| Formula | System | Functional | Remark | Relative contribution of the named vibration to the band [%] |
|---|---|---|---|---|
| α-cristobalite SiO2(101) with 4.9 single silanols per nm² | band of the antisymmetric deformation of CH3 bonded to C (mixed with the scissor of CH2 bonded to C and N; 4 modes per cell) at the reacting site after the step O-SiMe3* + SiH2(NEt2)2 → O-SiH2(NEt2)* + SiMe3(NEt2) (earlier: SiMe3(NMe2) binds at O-H and loses NMe2 as HNMe2), 1.6 nm² cell | r2SCAN+rVV10 | the product may have lower forms | 73 |